DFT results

MS-PBEl predicts that a (10-11)-oriented Zr3O2 surface (R-3c, #167) (film thickness 9.2 Å) has an electronic density of states near the Fermi level (within about 0.2 eV) of 0.552 states/eV per atom.

r²SCAN+SOC predicts that a (110)-oriented La2ZnIn surface (P4/mmm, #123) (film thickness 10.6 Å) (remark: doubtful: the cells may differ in a second way, such as a distortion that only some of them made, so their differences needn't come from the stated change) has a surface energy per unit area of 0.81 J m⁻².

mBEEF gives the Re_Ti defect in Ti3Pt (Pm-3n, #223) (on 1 of 24 sublattice sites) an electronic density of states near the Fermi level (within about 0.4 eV) of 1.081 states/eV per atom.

DFT (r2SCAN) predicts that a (110)-oriented Nb4VIr5 surface (P4/mmm, #123) (film thickness 8.0 Å) has a work function φ of 4.53 eV.

hybrid DFT (HSE06) predicts that a (001)-oriented Ba4GeBr4 surface (C2/m, #12) (film thickness 10.0 Å) has an electron affinity (EA) of 2.19 eV.

DFT (PBEsol) predicts that a (100) surface slab of CaZnAl (ca. 9 Å thick, in the ordered crystal's own setting) has a unit cell dimension a of 7.198 Å, a cell length b of 7.767 Å, a mean nearest-neighbor separation of 2.781 Å and an out-of-plane distance between the outermost atoms of 7.089 Å.

N12 predicts that the Cd_Cu defect in Fe3Rh4Cu (P4/mmm, #123) (on 1 of 4 sublattice sites) has an electronic density of states near the Fermi level (within about 0.4 eV) of 0.975 states/eV per atom, a spin polarization near the Fermi level of -14.10 %, a net spin magnetisation per cell of 51.32 μ_B and a largest on-site spin moment of 3.019 μ_B.

DFT (PBEsol) predicts that a (110)-oriented Ti2NbIn surface (P4/mmm, #123) (film thickness 4.7 Å) has a surface energy per unit area of 1.87 J m⁻².